Simulation summary

crystal & case & method & remark & result \\
\hline
phosphosilicate glass with one P to eight Si (modelled as Si32P4O74) & one H2 molecule, at one cell's lowest site, centred 2.94 Å from the nearest atom of the undisturbed glass, closest contact H to O 2.75 Å, at rest & r2SCAN+rVV10 & the glass is a bond-switching model & Bader charge of the molecule 0.01 e; bond length in the molecule 0.747 Å; largest displacement of an atom of the glass 0.03 Å; strain energy of the glass 0.00 eV \\
borophosphosilicate glass with three B and two P to 14 Si (modelled as Si28B6P4O75) & one NH3 molecule, at one cell's lowest site, centred 2.18 Å from the nearest atom of the undisturbed glass, closest contact N to B 1.67 Å, at rest & r2SCAN+rVV10 & the glass is a bond-switching model & Bader charge of the molecule 0.07 e; longest bond length in the molecule 1.025 Å; largest displacement of an atom of the glass 0.45 Å; strain energy of the glass 1.36 eV \\
amorphous SiO2 of low density & one H2 molecule, at one cell's bottleneck, in a ring of 10 Si and 10 O atoms, centred 2.84 Å from the nearest atom of the undisturbed glass, closest contact H to O 2.56 Å, at the transition state & r2SCAN+rVV10 & the glass is a bond-switching model; the top is approximate, as no saddle converged & Bader charge of the molecule 0.00 e; bond length in the molecule 0.744 Å; largest displacement of an atom of the glass 0.06 Å; strain energy of the glass 0.00 eV \\
carbon-doped oxide (SiCOH) with one CH3 per Si (amorphous Si22C22O33H66 model) & one N2 molecule, most stable site in a single supercell, center 2.29 Å from the nearest unperturbed host atom, shortest guest–host distance d(N–H) = 2.69 Å, static & r2SCAN+rVV10 & the glass is a bond-switching model & Bader charge of the molecule -0.01 e; bond length in the molecule 1.112 Å; largest displacement of an atom of the glass 1.72 Å; strain energy of the glass 0.03 eV \\
organosilicate glass (SiCOH) with two methyl groups to three Si (modelled as Si27C18O45H54) & one CO2 molecule, at one cell's bottleneck, centred 1.95 Å from the nearest atom of the undisturbed glass, closest contact O to H 2.27 Å, at the transition state & r2SCAN+rVV10 & the glass is a bond-switching model & Bader charge of the molecule -0.03 e; longest bond length in the molecule 1.169 Å; largest displacement of an atom of the glass 1.07 Å; strain energy of the glass 0.12 eV \\
amorphous SiOCN with 11% H (modelled as Si40O40N18C10H14) & one NH3 molecule, at one cell's lowest site, centred 2.18 Å from the nearest atom of the undisturbed glass, closest contact N to H 2.12 Å, at rest & r2SCAN+rVV10 & the glass is a bond-switching model & Bader charge of the molecule 0.03 e; longest bond length in the molecule 1.022 Å; largest displacement of an atom of the glass 0.68 Å; strain energy of the glass 0.11 eV \\
trigonally bonded (sp²) a-BN & one Cl2 molecule, most stable site in a single supercell, center 3.2 Å from the nearest unperturbed host atom, shortest guest–host distance d(Cl–N) = 2.85 Å, static & r2SCAN+rVV10 & the glass is a bond-switching model; for the intact gas, which may also react with the glass & Bader charge of the molecule -0.10 e; bond length in the molecule 2.030 Å; largest displacement of an atom of the glass 0.08 Å; strain energy of the glass 0.02 eV \\
amorphous SiOₓ with x = 1.75 (modelled as Si40O70) & one H2 molecule, at one cell's lowest site, centred 3.08 Å from the nearest atom of the undisturbed glass, closest contact H to O 2.73 Å, at rest & r2SCAN+rVV10 & the glass is a bond-switching model & Bader charge of the molecule 0.00 e; bond length in the molecule 0.746 Å; largest displacement of an atom of the glass 0.07 Å; strain energy of the glass 0.00 eV \\
non-crystalline SiBCN with 8 atom % H (represented by Si28B24N54C8H10) & one H2 molecule, at one cell's bottleneck, in a ring of 3 Si, 4 B, 1 C and 6 N atoms, centred 1.54 Å from the nearest atom of the undisturbed glass, closest contact H to H 1.79 Å, at the transition state & r2SCAN+rVV10 & the glass is a bond-switching model; for the intact gas, which may also react with the glass & Bader charge of the molecule -0.01 e; bond length in the molecule 0.741 Å; largest displacement of an atom of the glass 0.24 Å; strain energy of the glass 0.11 eV \\
amorphous phase of Si4O5N2 & one H2 molecule, at the saddle point of the bottleneck found in one amorphous cell, encircled by 7 Si, 1 N and 6 O atoms, centered 1.79 Å from the closest unperturbed network atom, H and O making the closest contact at 2.20 Å & r2SCAN+rVV10 & a learned potential made the glass & Bader charge of the molecule 0.00 e; bond length in the molecule 0.736 Å; largest displacement of an atom of the glass 0.48 Å; strain energy of the glass 0.34 eV \\
OSG (SiCOH) with one methyl group per three Si atoms (modeled as Si30C10O55H30) & one CO molecule, most stable site in a single supercell, center 3.03 Å from the nearest unperturbed host atom, shortest guest–host distance d(C–H) = 2.91 Å, static & r2SCAN+rVV10 & the glass is a bond-switching model & Bader charge of the molecule 0.00 e; bond length in the molecule 1.136 Å; largest displacement of an atom of the glass 0.13 Å; strain energy of the glass 0.00 eV \\
amorphous Si36F8O68 representing fluorosilicate glass (SiOF) with 7 at.% F & one H2O molecule, most stable site in a single supercell, center 2.85 Å from the nearest unperturbed host atom, shortest guest–host distance d(H–F) = 1.93 Å, static & r2SCAN+rVV10 & the glass is a bond-switching model & Bader charge of the molecule 0.00 e; longest bond length in the molecule 0.968 Å; largest displacement of an atom of the glass 0.18 Å; strain energy of the glass 0.08 eV \\